Computed values

Calculations on a single Sb adatom at a B step (with a triangular microfacet) of Ru(0001) with PBEsol yield a d(Ru)_min at the bottom of the step of 2.70 angstrom, a Bader charge at the foot of the step of 0.15 e and a magnitude of the Hirshfeld spin moment at the step's foot of 0.00 Bohr magnetons.